Computed values

Crystal	Space group	System	Method	Result
Ga2SbSe4	I4/m	same cell size and shape as Ga2SbS4	DFT-r2SCAN	lowest zone-center optical phonon frequency (negative if imaginary) -39.47 cm⁻¹
Y2CoGa3	Cm	same cell size and shape as Y2CoSn3	DFT-r2SCAN	N(E) within ~0.2 eV of EF 0.774 states/eV per atom; direction-averaged Drude plasma frequency 3.016 eV; ρ0λ averaged over transport directions 18.41 10⁻¹⁶ Ω m²